First-principles data

| Formula | Symmetry | Theory | Remark | Highest phonon wavenumber at q = 0 (without LO–TO splitting) [cm-1] |
|---|---|---|---|---|
| Ti2VC2 | No. 166 | PBEsol | without LO-TO splitting | 683 |